{"compound": "Co5Zn2GeB2", "space_group": "P4/mbm", "method": "DFT-r2SCAN", "field gradient Vzz (Zn) [×10²¹ V/m²]": 2.14, "field gradient's asymmetry (Zn)": 0.32, "quadrupole coupling size (Zn) [MHz]": 6.32, "highest NQR line (Zn) [MHz]": 1.86, "field gradient Vzz (Ge) [×10²¹ V/m²]": 7.56, "field gradient's asymmetry (Ge)": 0.00}
{"compound": "Zn₂Mg₁₅Ba₂", "space_group": "R3̄m, No. 166", "method": "DFT-r2SCAN", "field gradient Vzz (Ba) [×10²¹ V/m²]": -0.37, "field gradient's asymmetry (Ba)": 0.00, "quadrupole coupling size (Ba) [MHz]": 2.12, "highest NQR line (Ba) [MHz]": 1.06, "field gradient Vzz (Zn) [×10²¹ V/m²]": -1.45, "field gradient's asymmetry (Zn)": 0.00}